Formula	Space group	Method	Result
SnGeSi₄	P3m1	GFN1-xTB (tight binding)	lowest optical phonon at the zone centre (negative if imaginary) 28.23 cm⁻¹
MgCu₂In	Fm3̄m	GGA-PBEsol	bulk modulus 94 GPa